Simulation summary

crystal  symmetry  system  theory  result
magnesium zinc telluride MgZn<sub>6</sub>Te<sub>7</sub>  R3m, #160  -  r2SCAN meta-GGA  lowest optical phonon frequency at Γ (imaginary shown as negative) 21.65 cm-1; directionally averaged lattice thermal conductivity κ<sub>L</sub> at 300 K 13.32 W/m-K; phonon thermal conductivity κ<sub>ph</sub> in the plane normal to c at 300 K 14.34 W/m-K; c-axis component of the lattice thermal conductivity tensor at 300 K 11.29 W/m-K; average κ<sub>L</sub> at 300 K (isotopically pure) 13.82 W/m-K
CaCo<sub>2</sub>GaSi  I4mm, #107  on the lattice of CaCo2SiSb  HSE06 hybrid DFT  lowest optical phonon frequency at Γ (imaginary shown as negative) 147.9 cm-1